Calculated properties

Crystal; Space group; Case; Method; Remark; Result
CdHg8K4PbS16Tl2; F222; -; DFT (r2SCAN); -; volume 28.3 Å³/atom
Bi2NiY5; Pnma; -; DFT (PBEsol); -; volume 26.6 Å³/atom
Bi7Li6Te14; P-3m1; -; r2SCAN+rVV10; -; magnetic moment 0.00 μB/atom
GeRhS3SeTl; R-3; -; DFT (r2SCAN); -; formation energy -0.49 eV/atom
CuNiTe; P4/nmm; -; DFT (r2SCAN); -; formation energy -0.05 eV/atom
AlFe2RuSc2; Cmcm; (010)-oriented surface; DFT (r2SCAN); -; work function 3.65 eV
Cr2MoO6; Pbcn; -; r2SCAN+U; -; bulk modulus 220 GPa
Zn12Sn5Si7N24; C2; -; DFT (r2SCAN); -; magnetic moment 0.00 μB/atom
GdGe14NaO48Ti16; P1; -; r2SCAN+U+rVV10; the magnetic order is undecided; "largest atomic moment 6.85 μB; magnetisation 0.08 T; lead of parallel spins over the best other order 0.0 meV per magnetic atom"
Ba4TiBi4; C2/c; -; r2SCAN+rVV10; -; "shear modulus 15 GPa; Young's modulus 38 GPa"
W2TeSe3; P63/mmc; -; r2SCAN+rVV10; -; "density 9.20 g/cm³; energy above competing phases 19 meV/atom; cohesive energy 5.04 eV/atom"
Al15O40SbTi8; Pm; -; hybrid DFT (HSE06); -; calculated band gap 2.30 eV
Ba5Hf4N10Ta; P4/n; -; DFT (r2SCAN); -; "shear modulus 43 GPa; Young's modulus 115 GPa"
Ce7Ni2O16; Cmmm; -; r2SCAN+U; -; formation energy -3.29 eV/atom
ZrMnZn4; F-43m; (100) surface; DFT (r2SCAN); -; work function 4.25 eV
Ni3Cu6Ag2Au2Al6; I4/mmm; -; DFT (r2SCAN); -; volume 13.2 Å³/atom